r2SCAN meta-GGA predicts that NaAgFe2O3 (P212121) has a maximum local spin moment of 3.610 μ_B. r2SCAN meta-GGA gives a sheet of NbMoS4 a density of states within about 0.2 eV of the Fermi energy of 0.439 states/eV per atom.